DFT results

r²SCAN run on Ag2Cu7Al3 in Imm2 finished: density of states within about 0.4 eV of the Fermi level = 0.274 states/eV per atom
GGA-PBEsol run on LaRu4Y in F-43m, #216, substitutional Pt on the Ru site (PtRu), substituted fraction x = 1/16 finished: substitution energy = -1.69 eV
BEEF-vdW run on Zr2AlSi2 in Immm, (100) surface, 7.7 Å film finished: density of states within about 0.2 eV of the Fermi level = 0.562 states/eV per atom
optB88-vdW run on CN4Ti3V2 in I4mm, #107, neutral vacant vanadium site (Va_V) (next to 6 N), cell size N_atoms = 50 finished: density of states within about 0.4 eV of the Fermi level = 0.488 states/eV per atom
HISS run on SrAu2SiSe4 in I222, (010) surface, 19.3 Å film finished: electron affinity = 3.74 eV
r²SCAN run on MgLaPt4Al2 in R-3m, (11-20) surface, 4.3 Å film finished: mean distance to the nearest neighbour = 2.550 Å, distance between the film's outermost nuclei = 2.722 Å, shortest distance between two atoms = 2.464 Å
OFR2 run on La2PtGa in P21/m, (100) surface, 17.1 Å film (remark: doubtful: it includes the strain energy of another functional's geometry) finished: surface energy = 0.94 J/m2
HSE run on TaMoN in P4/nmm, La substituting for Ta, 12.5% La finished: density of states within about 0.4 eV of the Fermi level = 0.203 states/eV per atom
HSE run on YGaAl2N4 in Pm, Zn substituting for Ga, 1 in 4 finished: calculated widest gap near the Fermi level = 2.453 eV, calculated gap between filled and empty levels = 0.514 eV, net spin moment of the cell = 1 μB, largest spin moment on one atom = 0.238 μB
MACE-MPA-0 (machine-learned potential) run on HfRhCuAl in F-43m finished: lowest optical phonon at the zone centre (negative if imaginary) = 104.5 cm⁻¹
HSE run on Ir7Rh3 in C2/m, #12, (010) surface, slab thickness = 5.7 Å finished: calculated band gap = 0.00 eV
r²SCAN run on cubic dititanium carbide, substitutional P on the C site (PC), x_P = 25% finished: lattice constant a = 8.858 Å, mean distance from the doped site to its 6 nearest neighbours = 2.329 Å, change in volume per atom = 8.355 %
HSE run on AlCo3 in Fm-3m, #225 (remark: doubtful: the cells may be in different spin or electronic states, so their differences needn't come from the stated change) finished: magnetic moment = 1.29 μB/atom
PBEsol+DMFT run on Ti2Rh6B in Fm-3m, neutral Ti vacancy, 36-atom cell finished: largest lasting moment of a d shell in the paramagnet = 0.087 μB, largest instantaneous moment of a d shell = 1.554 μB
HSE run on Al3Hf3Pd2Rh in P-62m, #189, (10-10) surface, slab thickness = 18.6 Å finished: calculated band gap = 0.00 eV
r²SCAN run on CaSc2Zn9 in C2/m, #12, (100) surface, slab thickness = 8.5 Å finished: mean distance to the nearest neighbour = 2.641 Å, distance between the film's outermost nuclei = 7.135 Å, shortest distance between two atoms = 2.492 Å
SevenNet-0 (machine-learned potential) run on Hf3NZr6 in Cmc21, #36 finished: volume = 21.4 Å³/atom
r²SCAN run on Fe4Hf5Nb in P4/mmm, #123, (110) surface, slab thickness = 8.8 Å finished: mean distance to the nearest neighbour = 2.627 Å, distance between the film's outermost nuclei = 6.736 Å, shortest distance between two atoms = 2.524 Å
GGA-PBEsol run on Mn5Nb4Ta in P4/mmm, #123, (101) surface, slab thickness = 5.9 Å finished: density of states within about 0.2 eV of the Fermi level = 1.049 states/eV per atom
r²SCAN run on TiRh4Zn2Al in P4/mmm, Hf substituting for Ti, 1 in 4 (remark: doubtful) finished: substitution energy = -0.11 eV
r²SCAN run on L12-ordered AgCu3, (111) surface, slab thickness = 6.4 Å finished: mean distance to the nearest neighbour = 2.572 Å, distance between the film's outermost nuclei = 4.468 Å, shortest distance between two atoms = 2.547 Å
r²SCAN run on InSn4Sr in Immm, #71, neutral vacant In site (VIn), cell size N_atoms = 24 finished: mean outward shift of the defect site's first shell of neighbours = -0.060 Å, largest shift of a host atom = 0.158 Å
r²SCAN run on Ga5Mg in C2/m, #12, neutral Mg antisite on the Ga site (MgGa) (site 1 of 3), cell size N_atoms = 36 finished: mean outward shift of the defect site's first shell of neighbours = 0.006 Å, largest shift of a host atom = 0.161 Å
GGA-PBEsol run on SbZr2 in I4/mmm, #139, neutral vacant Sb site (VSb), Zr-rich limit, 30-atom supercell finished: formation energy = 2.28 eV